DFT results

Crystal & Symmetry & System & experiment & Theory & Remark & Result \\
\hline
ordered Zr0.5Ti0.5Si0.75Ge0.25Te & C2 & - & - & PET-MAD-S 1.6 (machine-learned potential) & doubtful: it relaxed to a cell whose proportions differ from the given one's by over 8% & G_VRH 33.68 GPa; E_VRH 80.35 GPa; highest phonon frequency at q = 0 for the cell used in the calculation 344.1 cm-1; energy relative to the ordered Fmm2 structure -0.713 meV/atom; Hill-averaged Poisson ratio 0.193; isotropic aggregate VP 3.848 km/s \\
Lu6Te2S & C2/m & - & - & PET-MAD-S 1.6 (machine-learned potential) & - & G_VRH 35.23 GPa; E_VRH 88.73 GPa; Hill-averaged Poisson ratio 0.259; isotropic aggregate VP 3.460 km/s; S-wave velocity of the polycrystalline material 1.973 km/s; Debye temperature from elastic wave velocities 216.9 K \\
MgSc2ZrO6 & R3 & - & - & DFT (PBEsol) & - & G_VRH 78.15 GPa; E_VRH 203.2 GPa; elastic constant C11 301.0 GPa; elastic constant C12 146.5 GPa; elastic constant C13 103.4 GPa \\
La4SnAsTe2 & P2/m & - & - & MACE-MPA-0 (machine-learned potential) & - & G_VRH 29.28 GPa; E_VRH 73.73 GPa; Hill-averaged Poisson ratio 0.259; isotropic aggregate VP 3.809 km/s; S-wave velocity of the polycrystalline material 2.173 km/s; Debye temperature from elastic wave velocities 222.8 K \\
PdPtSi2 & P4mm & - & - & MACE-MPA-0 (machine-learned potential) & - & G_VRH 67.05 GPa; E_VRH 178.5 GPa; elastic constant C11 215.9 GPa; elastic constant C12 146.2 GPa; elastic constant C13 129.3 GPa; elastic constant C33 381.8 GPa \\
FeIr3Pd3 & Cm & - & - & PET-OMat-S (machine-learned potential) & not the ground state & G_VRH 99.49 GPa; E_VRH 229.5 GPa; Hill-averaged Poisson ratio 0.154; isotropic aggregate VP 3.949 km/s; S-wave velocity of the polycrystalline material 2.526 km/s; Debye temperature from elastic wave velocities 339.0 K \\
Hf3Zr3RuBi2 & P-62m & - & - & SevenNet-l3i5 (machine-learned potential) & - & G_VRH 20.74 GPa; E_VRH 58.43 GPa; elastic constant C11 138.8 GPa; elastic constant C12 111.5 GPa; elastic constant C13 94.06 GPa; elastic constant C33 109.8 GPa \\
C6H18B3Cl6N3Ge3 & R3c & - & - & rVV10 & - & G_VRH 6.09 GPa; E_VRH 15.81 GPa; elastic constant C11 26.21 GPa; elastic constant C12 10.74 GPa; elastic constant C13 7.65 GPa \\
In4NPAs2 & P-4m2 & - & - & PET-MAD-S 1.6 (machine-learned potential) & - & G_VRH 32.14 GPa; E_VRH 83.99 GPa; elastic constant C11 125.7 GPa; elastic constant C12 35.37 GPa; elastic constant C13 57.79 GPa; elastic constant C33 98.59 GPa \\
V4C2InSn & P-6m2 & - & - & MACE-MPA-0 (machine-learned potential) & - & G_VRH 67.04 GPa; E_VRH 172.7 GPa; elastic constant C11 269.2 GPa; elastic constant C12 103.8 GPa; elastic constant C13 73.65 GPa; elastic constant C33 202.5 GPa \\
Gd3O2F4 & I4/mmm & - & - & SevenNet-0 (machine-learned potential) & - & G_VRH 43.91 GPa; E_VRH 112.6 GPa; elastic constant C11 133.1 GPa; elastic constant C12 50.65 GPa; elastic constant C13 57.08 GPa; elastic constant C33 188.8 GPa \\
CoPt5 & P4/mmm & - & - & EAM (force field) & - & G_VRH 67.96 GPa; E_VRH 188.0 GPa; elastic constant C11 381.7 GPa; elastic constant C12 210.1 GPa; elastic constant C13 236.7 GPa; elastic constant C33 300.5 GPa \\
BaHfAs2O8 & P-3m1 & lattice fixed to that of BaHfV2O8 & - & DFT (r2SCAN) & - & G_VRH 39.35 GPa; E_VRH 98.07 GPa; elastic constant C11 152.3 GPa; elastic constant C12 65.93 GPa; elastic constant C13 23.85 GPa \\
TiTa3C3Si & R3m & - & - & MACE-MPA-0 (machine-learned potential) & - & G_VRH 74.99 GPa; E_VRH 200.9 GPa; elastic constant C11 378.8 GPa; elastic constant C12 136.1 GPa; elastic constant C13 146.2 GPa; elastic constant C33 277.6 GPa \\
MnCo2Ni & I-4m2 & - & - & SevenNet-l3i5 (machine-learned potential) & - & G_VRH 83.08 GPa; E_VRH 217.4 GPa; elastic constant C11 252.5 GPa; elastic constant C12 138.6 GPa; elastic constant C13 173.9 GPa; elastic constant C33 223.4 GPa \\
Ti3Cu2Ga3 & P-62m & - & - & MACE-MPA-0 (machine-learned potential) & - & G_VRH 52.06 GPa; E_VRH 135.2 GPa; elastic constant C11 168.9 GPa; elastic constant C12 74.95 GPa; elastic constant C13 92.72 GPa; elastic constant C33 148.6 GPa \\
Mg4CdHgS6 & P1 & - & - & MACE-MPA-0 (machine-learned potential) & - & G_VRH 17.70 GPa; E_VRH 47.86 GPa; Hill-averaged Poisson ratio 0.352; isotropic aggregate VP 4.755 km/s; S-wave velocity of the polycrystalline material 2.271 km/s; Debye temperature from elastic wave velocities 262.5 K \\
NaSrCoH6 & F-43m & - & - & MACE-MPA-0 (machine-learned potential) & - & G_VRH 22.86 GPa; E_VRH 58.33 GPa; elastic constant C11 70.33 GPa; elastic constant C12 29.87 GPa; elastic constant C44 24.81 GPa; Hill-averaged Poisson ratio 0.276 \\
Zr3AlP & Cmcm & - & - & PET-MAD-S 1.6 (machine-learned potential) & - & G_VRH 48.92 GPa; E_VRH 128.5 GPa; Hill-averaged Poisson ratio 0.313; isotropic aggregate VP 5.802 km/s; S-wave velocity of the polycrystalline material 3.027 km/s; Debye temperature from elastic wave velocities 367.7 K \\
In7P2As2Sb3 & R3m & - & - & MACE-MPA-0 (machine-learned potential) & - & G_VRH 18.41 GPa; E_VRH 48.90 GPa; elastic constant C11 78.98 GPa; elastic constant C12 35.24 GPa; elastic constant C13 29.97 GPa; elastic constant C33 79.01 GPa \\
TiNb6Ga & Amm2 & - & - & MACE-MPA-0 (machine-learned potential) & - & G_VRH 37.00 GPa; E_VRH 103.0 GPa; Hill-averaged Poisson ratio 0.392; isotropic aggregate VP 5.128 km/s; S-wave velocity of the polycrystalline material 2.158 km/s; Debye temperature from elastic wave velocities 279.1 K \\
VB4 & Immm & - & - & PET-OMat-S (machine-learned potential) & - & G_VRH 238.2 GPa; E_VRH 542.3 GPa; Hill-averaged Poisson ratio 0.138; isotropic aggregate VP 11.96 km/s; S-wave velocity of the polycrystalline material 7.753 km/s; Debye temperature from elastic wave velocities 1272 K \\
IrCoGe2Si2 & R-3m & - & - & MACE-MPA-0 (machine-learned potential) & - & G_VRH 33.99 GPa; E_VRH 95.25 GPa; elastic constant C11 198.2 GPa; elastic constant C12 131.0 GPa; elastic constant C13 145.5 GPa; elastic constant C33 209.8 GPa \\
In4Al2SbAs5 & P3m1 & - & - & DFT (r2SCAN) & - & G_VRH 29.66 GPa; E_VRH 76.14 GPa; elastic constant C11 99.69 GPa; elastic constant C12 42.20 GPa; elastic constant C13 30.39 GPa; elastic constant C33 122.2 GPa \\
ScSiGe & Cmcm & - & - & PET-OMat-S (machine-learned potential) & - & G_VRH 44.61 GPa; E_VRH 112.6 GPa; Hill-averaged Poisson ratio 0.262; isotropic aggregate VP 5.532 km/s; S-wave velocity of the polycrystalline material 3.142 km/s; Debye temperature from elastic wave velocities 398.0 K \\
Cu2SnS2Te & Imm2 & - & - & DFT (PBEsol) & - & G_VRH 25.00 GPa; E_VRH 66.85 GPa; Hill-averaged Poisson ratio 0.337; isotropic aggregate VP 4.304 km/s; S-wave velocity of the polycrystalline material 2.134 km/s; Debye temperature from elastic wave velocities 254.3 K \\
TiNi5 & C2/m & - & - & PET-OMat-S (machine-learned potential) & - & G_VRH 75.89 GPa; E_VRH 201.1 GPa; Hill-averaged Poisson ratio 0.325; isotropic aggregate VP 5.941 km/s; S-wave velocity of the polycrystalline material 3.027 km/s; Debye temperature from elastic wave velocities 448.6 K \\
VMnCo6 & P-6m2 & - & - & PET-OMat-S (machine-learned potential) & - & G_VRH 125.9 GPa; E_VRH 301.9 GPa; elastic constant C11 361.1 GPa; elastic constant C12 99.32 GPa; elastic constant C13 52.85 GPa; elastic constant C33 375.4 GPa \\
H5AsCl2 & Imm2 & - & - & SevenNet-l3i5+D3(BJ) (machine-learned potential) & - & G_VRH 3.43 GPa; E_VRH 9.28 GPa; Hill-averaged Poisson ratio 0.352 \\
FePt4Mn4 & I4/mmm & - & - & PET-OMat-S (machine-learned potential) & - & G_VRH 108.1 GPa; E_VRH 276.2 GPa; elastic constant C11 378.7 GPa; elastic constant C12 114.5 GPa; elastic constant C13 153.0 GPa; elastic constant C33 272.0 GPa \\
CdHg2Zn2S5 & R3m & - & - & MACE-MPA-0+D3(BJ) (machine-learned potential) & - & G_VRH 17.26 GPa; E_VRH 47.43 GPa; elastic constant C11 82.98 GPa; elastic constant C12 48.61 GPa; elastic constant C13 47.43 GPa; elastic constant C33 115.7 GPa \\
Pd & Fm-3m & - & shear modulus 48 GPa (polycrystal, 298 K), Young's modulus 123 GPa (fcc), C11 227.1 GPa (single crystal, 300 K), C12 173 GPa (single crystal, 298 K), C44 72 GPa (single crystal), Poisson's ratio 0.39 (fcc) & EAM (force field) & - & G_VRH 49.38 GPa; E_VRH 136.6 GPa; elastic constant C11 232.8 GPa; elastic constant C12 175.7 GPa; elastic constant C44 71.30 GPa; Hill-averaged Poisson ratio 0.383 \\